Crystal	Space group	Case	Functional	Bader charge of the Ta atom in charge state +3 [e]	Bader charge of the Ta atom in charge state +2 [e]	Bader charge of the Ta atom in charge state +1 [e]
Zn7MgSe8	No. 216	Ta replacing Mg, an ordered alloy	r2SCAN	1.91	1.73	1.51